We ran Stillinger-Weber (force field) on Cd4HgS4Te (Cm) and found that its volume is 26 Å^3/atom.
We ran DFT-PBEsol on tetragonal MgSc$_{2}$Fe (P4/mmm) (-1% biaxial strain in the (001) plane) and found that its volume is 19 Å^3/atom.
We ran DFT-PBEsol on tetragonal SrFeAlSe$_{4}$ (P4/nbm) (at 1 GPa) and found that its near-Fermi-level density of states (DOS, window half-width ≈ 0.4 eV) is 0.440 states/eV per atom, its spin polarization near the Fermi level is -11.07 %, its maximum site-projected spin moment is 3.417 Bohr magnetons, its magnetocrystalline anisotropy energy (positive for an easy axis) is -0.171 meV/atom, its K$_{u}$ is -1.104 MJ/m³ and its μ$_{orb}$ of the most magnetic element is 0.068 Bohr magnetons.
When tetragonal LaNd$_{2}$SnO (P4/mmm) is calculated with hybrid DFT (HSE06), the near-Fermi-level density of states (DOS, window half-width ≈ 0.2 eV) is 0.687 states/eV per atom, the spin polarization near the Fermi level is 35.46 % and the maximum site-projected spin moment is 3.123 Bohr magnetons.
When trigonal Sn$_{3}$Se$_{2}$Te$_{4}$ (P$\bar{3}$m1) is calculated with rVV10, the heat of formation is -0.2 eV atom⁻¹.
When orthorhombic Mg$_{2}$AgF$_{5}$ (Cmcm) (-2% biaxial strain in the (001) plane) is calculated with DFT-PBEsol, the volume is 12 Å^3/atom.
When tetragonal Cd$_{2}$GeSiN$_{4}$ (I$\bar{4}$) is calculated with PET-OMAD-S (machine-learned potential), the volume is 12 Å^3/atom.
When monoclinic AgHg$_{2}$GaS$_{2}$Se$_{2}$ (Cm) is calculated with DFT-PBEsol, the heat of formation is -0.3 eV atom⁻¹.
When tetragonal MoRh (P4/mmm) (-2.4% biaxial strain in the (001) plane, other dimensions held) is calculated with OFR2, the calculated E$_{g}$ is 0.0 eV. Experiment gives unstrained MoRh (phase not stated) a band gap of 0 eV (a metal, no gap).
When tetragonal Ti$_{2}$Fe$_{2}$Ir$_{2}$SnAl (P$\bar{4}$m2) (-3% uniaxial strain along [110], other dimensions held) is calculated with DFT (r2SCAN), the average nearest-neighbor distance is 2.589 Å, the min. Fe–1NN distance is 2.579 Å and the longest center-to-vertex distance in the Fe coordination polyhedron is 3.265 Å.
We ran DFT-PBEsol on Fe3CoNi8 (Cmmm) (+1.5% biaxial strain in the (001) plane, other dimensions held) and found that its average nearest-neighbor distance is 2.481 Å, its min. Fe–1NN distance is 2.475 Å and its longest center-to-vertex distance in the Fe coordination polyhedron is 2.500 Å.
When orthorhombic MnLi$_{4}$Au (Cmmm) is calculated with HSE03 (remark: not the ground state), the near-Fermi-level density of states (DOS, window half-width ≈ 0.4 eV) is 0.376 states/eV per atom and the maximum site-projected spin moment is 4.525 Bohr magnetons.
We ran revM11 on C2H8CdN2O4Te2 (P21/c) (at 8 GPa) and found that its calculated direct band gap is 8.107 eV.
When monoclinic Sb$_{2}$O$_{3}$ (P2$_{1}$/m) (at 8 GPa) is calculated with r2SCAN+D3(BJ) (remark: doubtful), the hole eff. mass (directional harmonic avg.) is 0.735 m₀.
When hexagonal ScAl$_{2}$B$_{6}$ (P6/mmm) is calculated with DFT (r2SCAN), the length of lattice vector a is 5.266 Å, the c-axis length is 3.354 Å, the density is 3.377 g/cm^3 and the average nearest-neighbor distance is 1.963 Å.
When Zr3IrCoNiAl3 (P-6) is calculated with mBEEF, the near-Fermi-level density of states (DOS, window half-width ≈ 0.4 eV) is 0.502 states/eV per atom.